{"compound": "wurtzite aluminum nitride", "method": "QSGW with the vertex", "minimum vertical gap E_g,dir at the vertex-corrected QSGW level [eV]": 6.59, "E_g (QSGW with vertex corrections) [eV]": 6.59, "experimental value": "band gap 6.2 eV (adamantine, 300 K), band gap 6.2 eV (wurtzite, 300 K, direct)"}